Simulation summary

| compound | symmetry | system | functional | remark | result |
|---|---|---|---|---|---|
| O-covered Mo(110) (0.50 ML, threefold sites, 2×1) | - | surface Mo atom (bonded to 2 O and 10 Mo, and to N of the adsorbate; 1.0 Å below the adsorbate-free surface's top heavy atom) beside intact adsorbed Ti(NMe2)4, adsorbate coverage of 0.89 per nm² | PBEsol ΔSCF on r²SCAN+rVV10 geometries | its lab check passed, but had no case like this; at best metastable, as a reacted form is lower | core-level Mo 3d5/2 binding energy (from the Fermi level, calibrated to one measured line) 228.31 eV; core-level Mo 3d5/2 binding-energy shift (relative to the substrate's own line) 0.41 eV |
| aqueous cleavage of the Ge-Si bond of Ge(OH)2-Si on an edge of a ten-atom cage cut from silicon and capped with H, as on a (100) face, with Si elsewhere (a cluster model of SiGe) by water | - | +3 explicit H2O, pure H2O, direct, no adduct | ωB97M-V/SMD//B3LYP-D4 | this method missed its lab check; no saddle was found, so a constrained structure stands in for it | Gibbs energy of the first transition state relative to the separated reactants (Ge-O forms, Ge-Si breaks and H transfer, 25 °C) 130.7 kJ/mol |
| amorphous In-Ga-Zn oxide (In:Ga:Zn = 5:1:3) | - | O atom (bonded to 2 In and 2 Zn; 3.09 Å from the defect) at interstitial H (charge -1; as a hydroxyl; nearest metals In at 2.3 Å, Zn at 2.5 Å, In at 2.5 Å, In at 2.7 Å and Zn at 3.0 Å) | DFT (r2SCAN) | not checked against measurements; a learned potential made the glass; metals trap two of the electrons, and in HSE06 such forms are almost never as stable as charge +1; includes a lasting rearrangement of the glass; without the cell's charged background, about 0.2 eV higher per unit of positive charge; with the core hole its sign may differ | initial-state O 1s binding-energy shift (relative to its element's mean in the defect-free film) 0.14 eV; initial-state O 1s binding-energy shift (relative to the same atom without the defect) -0.10 eV |
| O_i point defect near the interface of a-HfO2 on a-Al2O3 | - | 5.5 Å from interface 1 in a-Al2O3, coordinated by 1 Al and 1 O in the +1 charge state and by 3 Al in the -2 charge state | hybrid DFT (HSE06) | one site in one model | net spin moment (charge state -2) 0.00 μB; length of the O atom's shortest bond, to Al (charge state -2) 1.753 Å; intrinsic atomic orbital (IAO) charge of the O atom (charge state -2) -0.90 e |
| GaSb-I | - | interstitial Co (Co_i) | hybrid DFT (HSE06) | this charge state isn't settled | distance from the Co atom to its nearest neighbour, Ga (charge +1) 2.64 Å |
| Fe/W2N(001) (single adatom, clean surface, tetragonal β-Mo2N structure type) | - | surface reactions not excluded | RPBE | the same calculation in r2SCAN+rVV10 missed its lab check; it reacts with the surface, and a lower structure may well be missing; the surface is metastable, as it has a lower form | binding energy against the free atom (positive if bound) 4.32 eV |
| SiO2/Si(001) interface | - | O atom (bonded to 1 Si at 1.60 Å and 1 Al at 1.68 Å with an angle of 121°; bonded to the added Al; 4.3 Å into the amorphous SiO2 from the interface) at a Si dangling bond (backed by three O) with Al in place of the Si (charge 0; 3.2 Å into the amorphous SiO2 from the interface) in a stack | HSE06 ΔSCF | atoms' shifts narrowly missed their lab check; one small model of the interface | core-level O 1s binding-energy shift (relative to the same atom without the defect) -0.43 eV |
| AlSc | Pm-3m, #221 | Ge diffusing by the vacancy mechanism, starting from an Ge_Sc–V_Sc pair, whose minimum-energy arrangement puts Ge on the Al sublattice | PBEsol on r²SCAN geometries | not checked against measurements; the host rearranges differently round the pair and the lone vacancy | solute-vacancy binding energy (positive if they attract) 0.60 eV |
| Al2O3 on 4H-SiC(0001) | - | O atom (bonded to 4 Al at 1.88 to 2.02 Å; 4.5 Å from the defect's centre; 2.8 Å into the amorphous Al2O3 from the interface at the Si face (0001) of 4H-SiC) at interstitial H (charge +1; 1.2 Å into the amorphous Al2O3 from the interface at the Si face (0001) of 4H-SiC) in a stack | HSE06 ΔSCF | atoms' shifts narrowly missed their lab check; one small model of the interface | core-level O 1s binding-energy shift (relative to the mean line inside the amorphous Al2O3 without the defect) 0.09 eV |
| aqueous conversion of [Ba(C6H6O7)(H2O)8] (distorted bicapped square antiprismatic, singlet, ligand bound by 1 alcohol OH and 1 carboxyl O, protonated at carboxyl O and coordinated alcohol O) to [Ba(C6H6O7)(H2O)5] (pentagonal bipyramidal, singlet, ligand bound by 2 carboxyl O, protonated at alcohol O and carboxyl O) | - | balanced by liquid water; ligand, in any protonation state: citrate | LC-ωPBE-D3(BJ)/SMD//B3LYP-D4 with no outer waters | not checked against measurements | standard Gibbs energy change at 25 °C -35.2 kJ/mol |
| bare W(110) slab | - | intact adsorbed BuNH2, adsorbate coverage of 0.88 per nm² | r²SCAN on r²SCAN+rVV10 geometries | - | work function with the adsorbate 3.77 eV |
| α-Ga2O3 (R-3c) with In on 3.12% of the Ga sites (1.3×10²¹ cm⁻³) | - | periodic array of neutral dopants, at the undoped r2SCAN lattice, no spin-orbit coupling | DFT (r2SCAN) | not checked against measurements | number of free carriers per dopant in the host's bands 0.00 |
| (Mg, Si) co-doped layered hexagonal AlN with 16.7% Mg and 16.7% Si on the cation sites, layers held flat | - | Al32Mg8Si8N48 SQS supercell, one configuration, coherent with wurtzite (0001) at +2% biaxial strain | r²SCAN+rVV10 | - | effective coordination number of Al 3.9; mean bond length of Al 1.874 Å; effective coordination number of Mg 4.4; mean bond length of Mg 2.005 Å; effective coordination number of Si 3.6; mean bond length of Si 1.757 Å |
| amorphous mixed oxide of indium, gallium and zinc in the atomic proportions 4:1:1 | - | O atom (bonded to 1 In, 1 Ga and 1 Zn at 1.82 to 2.10 Å), quenched, defect-free, sample ID 5 | DFT (r2SCAN) | such values missed their lab check; a learned potential made the glass | quadrupole coupling C_Q of ¹⁷O 4.69 MHz; field-gradient asymmetry η 0.48 |
| Co(Me-amd)2 adsorbed on Si-terminated CoSi2(111) precovered with 8.1 H per nm² | - | 1.49 nm² cell, Me-amd: N,N'-dimethylacetamidinate | RPBE//rev-vdW-DF2 | the same calculation in rev-vdW-DF2 missed its lab check on clean surfaces; it may split as it lands; the layer has a lower arrangement that the search missed | adsorption energy (negative if bound) -1.78 eV |
| amorphous mixed oxide of indium, gallium and zinc in the atomic proportions 3:1:1 | - | O atom (bonded to 3 In; 3.25 Å from the defect) at an O vacancy (charge 0; the missing O was bonded to 3 In and 1 Zn; nearest metals In at 1.8 Å, In at 2.1 Å, Zn at 2.4 Å, In at 2.4 Å and Ga at 2.9 Å) | HSE06 on r²SCAN geometries | such values missed their lab check; a learned potential made the glass | quadrupole coupling C_Q of ¹⁷O 4.06 MHz |